Simulation summary

Calculations on a freestanding sheet of ZrSe3 (zirconium triselenide) [P2_1/m] (N = 2 layers) with PBE+D3(BJ) yield a height between the outermost atoms of 15.50 Å and a mean spacing of the layers of 9.273 Å.
With EAM (force field), we obtain for a (11-20) slab of CuAg [P3m1] (6.9 Å thick) a surface energy of 1.09 J/m2.
Experimentally, InAs (cubic, F-43m) has an electron affinity of 4.9 eV. Calculations on a (10-10) slab of wurtzite indium(III) arsenide (7.4 Å thick) with RPBE yield an electron affinity of 3.72 eV.
With MACE-MPA-0 (machine-learned potential), we obtain for the point defect Y_Zr in HfZrO4 (HZO) [I4_1/a] (on 1 of 4 sublattice sites) a substitution energy of 1.20 eV.
Calculations on the (110) surface of chalcopyrite Ga2PAs [I-42d] (9.8 Å film) with PBE+D3 yield an electron affinity of 4.28 eV.
With DFT (PBEsol), we obtain for thortveitite-type indium disilicate a mean electron mass of 0.35 m_e.
Calculations on InAgI4 [P2/m] with PBE+D3 yield a mean electron mass of 0.80 m_e.
With optB88-vdW, we obtain for Cu2SnBi [P-6m2] a volume of 21.3 Å³/atom.
Calculations on AuPt4 [C2/m] with DFT (PBE) yield a volume of 16.0 Å³/atom.
Calculations on the (11-20) surface of HgZnS2 [P3m1] (3.9 Å film) with DFT (PBEsol) yield a surface energy of 0.24 J/m2.
With PBEsol+D3(BJ), we obtain for the point defect Ga_Sn in Sn2GeSiO8 [Cmmm] (on 1 of 4 sublattice sites) a computed widest gap near the Fermi level of 1.406 eV and a computed gap between filled and empty levels of 0.000 eV.
Calculations on the neutral point defect Sc_i in Sc2O3 (scandia) [R-3c] (supercell size: 40 atoms, chemical potential limit: O-rich) with r2SCAN+rVV10 (remark: doubtful: it includes the strain energy of another functional's geometry) yield a defect formation energy of 12.68 eV.
Calculations on the point defect Au_Pt in PtCs2C2 [P-3m1] (on 1 of 6 sublattice sites) with SevenNet-0 (machine-learned potential) yield a substitution energy of 0.25 eV.
With MACE-MPA-0 (machine-learned potential), we obtain for the neutral point defect Pt_Mg (next to 4 Li, 1 Ni and 3 Pt) in NiPtMg4Li2 [R-3m] (32-atom supercell, elemental reference states) a defect formation energy of -0.25 eV.
Calculations on a neutral C vacancy (6-fold site) in rhombohedral Al4C3 [R-3m] (under -1.5% of biaxial strain in the (0001) plane, 28-atom cell, C-rich) with vdW-DF-cx (remark: doubtful: it includes the strain energy of another functional's geometry) yield a defect formation energy of 2.83 eV.
With DFT-LDA, we obtain for a (11-20) slab of IrRuSi4 [R-3m] (6.0 Å thick) a work function of 4.84 eV.